First-principles data

According to PBEsol, orthorhombic InCu4Au (space group Cmmm) has a cell volume per atom of 14 Å³ per atom.
According to r²SCAN, monoclinic C7Si5 (space group Pm) has a ΔEf of 0.5 eV/atom.
At the r²SCAN+rVV10 level, monoclinic CuLa3O6 (space group P2/m) (remark: doubtful: it includes the strain energy of another functional's geometry) shows a ΔEf of -3.1 eV/atom.
According to PET-OMat-S (machine-learned potential), trigonal CoFeSi (space group P3m1) has a single-crystal elastic constant C44 of 66.37 GPa, a Poisson's ratio νH in the Hill approximation of 0.328, a vL (polycrystal) of 6.475 km s⁻¹, a vt (polycrystal) of 3.279 km s⁻¹ and a Debye temperature derived from elastic moduli of 493.0 K.
At the PBEsol level, cubic RhFeTaTi (space group F-43m) shows a cell volume per atom of 14 Å³ per atom.
At the r²SCAN level, hexagonal ordered La2In0.5Ga0.5N (space group P-6m2) (with the lattice vectors of Sc4InGaN2) shows a calculated bandgap energy of 0.0 eV.
At the PBEsol level, tetragonal Cu2GdP2 (space group I4/mmm) shows a density of states N(E) averaged over approximately EF ± 0.2 eV of 0.339 states/eV per atom, a spin polarisation of the electronic states near the Fermi level of -4.42 % and a highest spin magnetic moment among all atomic sites of 6.735 μ_B.
At the HSE12s level, hexagonal V2Zr (space group P6/mmm) shows a density of states N(E) averaged over approximately EF ± 0.2 eV of 1.039 states/eV per atom.
According to r²SCAN, monoclinic YLaSi2O7 (space group C2/m) (ordering with C2 symmetry, 67% of pairs unlike) (remark: doubtful) has a hole effective mass (harmonic mean over directions) of 2.529 mₑ.
At the r²SCAN level, hexagonal InTi4P3 (space group P63/mmc) shows a single-crystal elastic constant C33 of 188.0 GPa, a single-crystal elastic constant C44 of 96.08 GPa, a Poisson's ratio νH in the Hill approximation of 0.247, a vL (polycrystal) of 6.610 km s⁻¹, a vt (polycrystal) of 3.832 km s⁻¹ and a Debye temperature derived from elastic moduli of 493.8 K.
At the HSE06 level, trigonal Hg3Cd3SSe5 (space group P3m1) shows a calculated bandgap energy of 0.6 eV.
According to rMS-RPBEl, CoAu2SnIn (space group P3m1) (no spin) has a cell volume per atom of 19 Å³ per atom.
According to LDA, orthorhombic indium(I) bromide (space group Cmcm) (biaxially strained by -4.5% in the (010) plane) has a strain energy per atom of 19.37 meV atom⁻¹ and a half-trace of the in-plane stress tensor (compression negative) of -2.377 GPa.
According to WC, orthorhombic AlNiIrFe (space group Pmmm) has a magnetic moment of 0.9 μB/atom.
At the r²SCAN level, chalcopyrite cadmium germanium phosphide (space group I-42d) (biaxially strained by +2.4% in the (110) plane) shows a median of the optical transition energies of 3.888 eV, a strain energy per atom of 11.18 meV atom⁻¹ and a half-trace of the in-plane stress tensor (compression negative) of 3.312 GPa.
According to TASK, VCo6Ge (space group P4/mmm) (-1% biaxial strain in the (001) plane) (remark: doubtful) has a density of states N(E) averaged over approximately EF ± 0.2 eV of 1.077 states/eV per atom, a spin polarisation of the electronic states near the Fermi level of -66.72 % and a highest spin magnetic moment among all atomic sites of 1.703 μ_B.